DFT results

crystal; case; functional; remark; In 1s BE shift (initial state only) vs. mean In BE of the defect-free film [eV]; initial-state In 1s core-level shift (CLS) from the same atom's binding energy in the pristine structure [eV]
amorphous InGaZnO4; "In atom (neighbours O at 2.04, 2.14, 2.17 and 2.51 Å; H at 1.72 Å; nearest metal Zn at 3.09 Å; 1.72 Å from the defect) at an O vacancy holding one H (charge -1; as H on metal; the missing O was bonded to 2 In and 1 Zn; nearest metals In at 1.9 Å, Zn at 2.2 Å, In at 2.2 Å, Ga at 3.3 Å and Ga at 3.6 Å)"; r²SCAN; "not checked against measurements; a learned potential made the glass; it may ionize in a larger cell; metals trap two of the electrons, and in HSE06 such forms are almost never as stable as charge +1; includes a lasting rearrangement of the glass; without the cell's charged background, about 0.2 eV higher per unit of positive charge; with the core hole its sign may differ"; -0.01; 0.23
In-Ga-Zn oxide (amorphous, 3:1:2 metal atomic ratio); "In atom (bonded to 5 O; 2.77 Å from the defect) at interstitial H (charge +1; as a hydroxyl; nearest metals Zn at 2.5 Å, In at 2.5 Å, Zn at 2.7 Å, In at 2.8 Å and Ga at 3.5 Å)"; r²SCAN; "not checked against measurements; a learned potential made the glass; includes a lasting rearrangement of the glass; without the cell's charged background, about 0.2 eV higher per unit of positive charge; with the core hole its sign may differ"; 0.30; 0.32
glassy In2O3; "In atom (bonded to 4 O; to 5 O without the defect; 2.33 Å from the defect) at an O vacancy (charge 0; the missing O was bonded to 3 In; nearest metals In at 1.7 Å, In at 2.1 Å, In at 2.3 Å, In at 3.3 Å and In at 4.0 Å)"; r²SCAN; "not checked against measurements; a learned potential made the glass; the structure isn't a minimum in HSE06; it may ionize in a larger cell; with the core hole its sign may differ"; 0.28; 0.54
In-Ga-Zn oxide (amorphous, 4:2:3 metal atomic ratio); "In atom (bonded to 5 O; 3.75 Å from the defect) at an O vacancy (charge 0; the missing O was bonded to 1 In, 1 Ga and 2 Zn; nearest metals Ga at 1.7 Å, Zn at 1.9 Å, Zn at 2.0 Å, In at 2.9 Å and Ga at 3.2 Å)"; r²SCAN; "not checked against measurements; a learned potential made the glass; with the core hole its sign may differ"; 0.09; -0.03
In-Ga-Zn oxide (amorphous, 2:1:2 metal atomic ratio); "In atom (bonded to 4 O and 1 H; to 5 O without the defect; 2.06 Å from the defect) at interstitial H (charge -1; as H on metal; nearest metals Zn at 1.6 Å, In at 2.1 Å, Zn at 2.5 Å, Ga at 2.5 Å and Zn at 3.2 Å)"; r²SCAN; "not checked against measurements; a learned potential made the glass; usually not the lowest form at this charge; includes a lasting rearrangement of the glass; without the cell's charged background, about 0.2 eV higher per unit of positive charge; with the core hole its sign may differ"; -0.28; 0.23
In-Ga-Zn oxide (amorphous, 3:1:1 metal atomic ratio); "In atom (bonded to 5 O; 3.46 Å from the defect) at an O vacancy holding two H (charge 0; as two H on metals; the missing O was bonded to 3 In; nearest metals In at 2.0 Å, In at 2.2 Å, In at 2.5 Å, Zn at 2.6 Å and In at 3.6 Å)"; r²SCAN; "not checked against measurements; a learned potential made the glass; with the core hole its sign may differ"; 0.05; -0.12
In-Ga-Zn oxide (amorphous, 5:1:3 metal atomic ratio); "In atom (bonded to 6 O; 3.91 Å from the defect) at interstitial H (charge +1; as a hydroxyl; nearest metals In at 2.3 Å, In at 2.5 Å, In at 2.6 Å, Ga at 2.6 Å and In at 3.2 Å)"; r²SCAN; "not checked against measurements; a learned potential made the glass; without the cell's charged background, about 0.2 eV higher per unit of positive charge; with the core hole its sign may differ"; 0.43; 0.04
In-Ga-Zn oxide (amorphous, 4:1:1 metal atomic ratio); "In atom (bonded to 5 O; 2.79 Å from the defect) at interstitial H (charge -1; as H on metal; nearest metals Zn at 1.8 Å, In at 1.8 Å, In at 2.8 Å, Ga at 2.9 Å and In at 3.0 Å)"; r²SCAN; "not checked against measurements; a learned potential made the glass; usually not the lowest form at this charge; without the cell's charged background, about 0.2 eV higher per unit of positive charge; with the core hole its sign may differ"; 0.12; 0.01
In-Ga-Zn oxide (amorphous, 10:1:1 metal atomic ratio); "In atom (bonded to 5 O; 3.81 Å from the defect) at an O vacancy (charge +2; the missing O was bonded to 3 In; nearest metals In at 1.9 Å, In at 2.2 Å, In at 2.6 Å, In at 3.5 Å and In at 3.7 Å)"; r²SCAN; "not checked against measurements; a learned potential made the glass; the structure isn't a minimum in HSE06; includes a lasting rearrangement of the glass; without the cell's charged background, about 0.2 eV higher per unit of positive charge; with the core hole its sign may differ"; 0.12; 0.01
amorphous ternary oxide containing indium and gallium in a mole ratio of 2 to 1; "In atom (bonded to 6 O; 2.71 Å from the defect) at interstitial H (charge +1; as a hydroxyl; nearest metals In at 2.4 Å, In at 2.6 Å, In at 2.7 Å, In at 2.7 Å and Ga at 2.9 Å)"; r²SCAN; "not checked against measurements; a learned potential made the glass; without the cell's charged background, about 0.2 eV higher per unit of positive charge; with the core hole its sign may differ"; 0.12; 0.35